Simulation summary

PtPd2Y (P4/mmm) by r2SCAN -> energy liberated on incorporation of N2 0.76 eV per molecule, first-step N2 uptake by mass 1.6 %
half-Heusler PdErSb by r²SCAN+rVV10 -> energy liberated on incorporation of N2 2.86 eV per molecule
rock-salt gadolinium antimonide by r2SCAN -> energy liberated on incorporation of N2 1.71 eV per molecule, first-step N2 uptake by mass 5.0 %